* CaPbCrNbO6 (F-43m): PBE calculated E_gap 0.7 eV
* layered perovskite SRO214 (I4/mmm, no. 139), -0.8% (001) biaxial strain: revPBE magnetic moment per atom 0.0 Bohr magnetons per atom